When BrHfI5Ti [Cm] (periodic 1/1 multilayer) is calculated with DFT-LDA, the N(E) within ~0.4 eV of EF is 0.540 states/eV per atom.
We ran DFT-LDA on Au2CuNi2PdSn4 [P3m1] (periodic 1/1 multilayer) and found that its N(E) within ~0.4 eV of EF is 0.354 states/eV per atom.
When CuPdSn [I4/mmm] is calculated with r2SCAN+SOC, the N(E) within ~0.4 eV of EF is 0.363 states/eV per atom.
When CHf2Te [R3m] is calculated with DFT (PBEsol), the N(E) within ~0.4 eV of EF is 0.174 states/eV per atom.
We ran DFT (PBEsol) on CoGeSi [P4/mbm] (periodic 1/1 multilayer) and found that its N(E) within ~0.4 eV of EF is 0.400 states/eV per atom.
When Zr2MnZn [P4/mmm] is calculated with MS1, the N(E) within ~0.4 eV of EF is 0.652 states/eV per atom.
When PdPtSb2Yb2 [Pmn2_1] (periodic 2/2 multilayer) is calculated with r2SCAN meta-GGA, the N(E) within ~0.4 eV of EF is 5.450 states/eV per atom, the shear modulus (VRH average) is 36.84 GPa, the Hill Young's modulus EH is 97.10 GPa, the Hill-averaged Poisson ratio is 0.318, the vL (polycrystal) is 3.637 km s⁻¹ and the S-wave velocity of the polycrystalline material is 1.880 km s⁻¹.
We ran DFT (PBEsol) on Co5Cu [P-6m2] and found that its N(E) within ~0.4 eV of EF is 0.960 states/eV per atom, its spin polarisation near the Fermi level is -46.21 % and its max. atomic spin moment ms is 1.561 μ_B.
When rock-salt CV [Fm-3m] is calculated with HISS, the N(E) within ~0.4 eV of EF is 0.383 states/eV per atom.
When Mo8NbTa [P4/m] (periodic 1/1 multilayer) is calculated with DFT-LDA, the N(E) within ~0.4 eV of EF is 0.547 states/eV per atom.
When Fe3Mo [Cmcm] is calculated with TM, the N(E) within ~0.4 eV of EF is 0.883 states/eV per atom, the spin polarisation near the Fermi level is 22.85 % and the max. atomic spin moment ms is 2.536 μ_B.
When GeSiY [P6/mmm] (periodic 4/4 multilayer) is calculated with r2SCAN+D3(BJ)+SOC, the N(E) within ~0.4 eV of EF is 0.488 states/eV per atom.
When AgAl2HgO4 [P-6m2] is calculated with WC, the N(E) within ~0.4 eV of EF is 0.314 states/eV per atom.
We ran DFT (PBEsol) on AlCo4Fe2Ga [P4/nmm] (periodic 2/2 multilayer) and found that its N(E) within ~0.4 eV of EF is 0.504 states/eV per atom, its spin polarisation near the Fermi level is -13.29 % and its max. atomic spin moment ms is 2.724 μ_B.
When O4Sr [P2/m] is calculated with SCAN+rVV10, the N(E) within ~0.4 eV of EF is 1.052 states/eV per atom.
We ran r2SCAN meta-GGA on AgRh2 [P-3m1] and found that its N(E) within ~0.4 eV of EF is 1.217 states/eV per atom, its shear modulus (VRH average) is 82.00 GPa, its Hill Young's modulus EH is 215.8 GPa, its C11 is 365.0 GPa, its C12 is 138.6 GPa and its C13 is 113.0 GPa.